Calculated properties

When the band of the O-H stretch of weakly hydrogen-bonded OH bonded to Si (the higher in wavenumber of 2 such; 2 modes per cell) at the reacting site before the step O-H* + Hf(MeCp)2Me(OMe) → O-Hf(MeCp)Me(OMe)* + MeCpH on α-cristobalite SiO2(101) slab bearing 4.9 single silanols (≡Si-OH) per square nanometer of surface (supercell cross-section 1.6 nm²) is calculated with r²SCAN+rVV10 (remark: not checked against measurements), the infrared intensity (per cell, field normal to the surface) is 8.9 km/mol.

When the band of the C-H stretch of CH3 bonded to N (one mode per cell) at the reacting site after the step Hf(NEtMe)4 → Hf(NEtMe)3* + NEtMe* on unpassivated Si(100) reconstructed into asymmetric dimers with p(2×2) periodicity (supercell cross-section 1.2 nm²) is calculated with PBEsol (remark: not checked against measurements; the product may have lower forms), the infrared intensity (per cell, field normal to the surface) is 5.6 km/mol.

We ran PBEsol on the band of the bend of NH bonded to three Al (the 2nd highest in wavenumber of 4 such; one mode per cell) at the reacting site after the step N-H* + HfCl4 → N-HfCl3* + HCl on AlN(10-10) surface with each top-layer Al capped by one NH2 and each top-layer N by one H (supercell cross-section 0.9 nm²) (remark: not checked against measurements; the product may have lower forms; rough, from few k-points) and found that its infrared intensity (per cell, summed over both in-plane directions) is 320 km/mol.

We ran r²SCAN+rVV10 on the band of the bend of OH bonded to two Zn (one mode per cell) at the reacting site before the step O-H* + AlMe3 → O-AlMe2* + CH4 on amorphous InGaZnO4 surface carrying 6.9 × 10¹⁴ OH/cm² (supercell cross-section 1.2 nm²) (remark: not checked against measurements; one small patch, and a learned potential made the glass) and found that its infrared intensity (per cell, field normal to the surface) is 2.4 km/mol.

When the band of the free N-H stretch of hydrogen-bonded NH2 bonded to Si (the lower in wavenumber of 2 such; one mode per cell) at the reacting site after the step N-HfCl(NH2)2* + NH3 → N-Hf(NH2)3* + HCl (earlier: HfCl4 binds at N-H and loses Cl as HCl, then NH3 replaces the grafted group's Cl with NH2, releasing HCl (twice)) on NH2/NH-terminated β-Si3N4(0001) (6.0 NH2 nm⁻², 6.0 NH nm⁻²) (supercell cross-section 1.5 nm²) is calculated with PBEsol (remark: not checked against measurements; the product may have lower forms), the infrared intensity (per cell, field normal to the surface) is 0.0 km/mol.

When the band of the bend of OH bonded to Hf (one mode per cell) at the reacting site after the step O-H* + RuCp2 → O-Ru(C5H5)* + CpH on hydroxylated monoclinic HfO2(-111), with 2.3 terminal OH and 2.3 bridging OH per nm² (1.3 nm² cell) is calculated with PBEsol (remark: not checked against measurements; the product may have lower forms; rough, from few k-points), the infrared intensity (per cell, summed over both in-plane directions) is 48 km/mol.

We ran rev-vdW-DF2 on the band of the antisymmetric deformation of CH3 bonded to N (mixed with the umbrella of CH3 bonded to N; 4 modes per cell) at the reacting site after the step SiMe3(NMe2) → SiMe3* + NMe2* on bare hexagonal La2O3(0001) (1.2 nm² cell) (remark: not checked against measurements; the product may have lower forms) and found that its infrared intensity (per cell, field normal to the surface) is 0.9 km/mol.

When the band of the O-H stretch of OH bonded to Si (3 modes per cell) at the reacting site before the step O-H* + MoO2Cl2 → O-MoO2Cl* + HCl on Si0.5Ge0.5(100), with OH on each dimer's Si and H on its Ge, on alternate sides of the row (1.2 nm² cell) is calculated with rev-vdW-DF2 (remark: not checked against measurements; one random arrangement of the alloy), the infrared intensity (per cell, field normal to the surface) is 38 km/mol.